1. NiCdF6 in R-3: PET-OMat-S (machine-learned potential) atomic volume 13.2 Å³ per atom
2. Co5Ge3 in No. 65: DFT-PBEsol electronic density of states near the Fermi level (within about 0.2 eV) 0.654 states/eV per atom, spin polarization ratio near the Fermi energy -4.38 %, largest single-site spin moment (m_max) 0.411 μ_B, MAE (positive for easy axis) 0.011 meV/atom, magnetocrystalline anisotropy constant K (K > 0 for an easy axis) 0.157 MJ/m³, orbital contribution to the magnetic moment of the most magnetic element 0.009 μ_B
3. LaGa2Si2 in No. 164: DFT-HSE06 (remark: doubtful: it includes the strain energy of another functional's geometry) E_form -0.40 eV atom⁻¹
4. VCr7 in No. 123: PET-OMat-S (machine-learned potential) lowest zone-center optical phonon frequency (negative if imaginary) 190.5 1/cm